First-principles data

* PdIr3 (Pmmn, orthorhombic): PBEsol lowest optical phonon at the zone centre (negative if imaginary) 105.4 cm⁻¹
* Pd3Se2 (R32, rhombohedral): PBEsol lowest optical phonon at the zone centre (negative if imaginary) 120.9 cm⁻¹